Computed values

| Compound | Space group | Theory | Remark | Highest Γ-point phonon frequency [cm⁻¹] |
|---|---|---|---|---|
| Rh4AuPb3 | P4/mmm | PET-OMat-S (machine-learned potential) | without LO-TO splitting | 148 |